Simulation summary

HSE06 on r²SCAN geometries gives an O atom (bonded to 1 In, 1 Ga and 1 Zn at 1.83 to 2.18 Å) in amorphous InGaZnO4 (cooled at 270 K/ps) (defect-free, quenched sample 7) (remark: such values missed their lab check; a learned potential made the glass) a ¹⁷O quadrupole coupling constant (C_Q) of -3.84 MHz.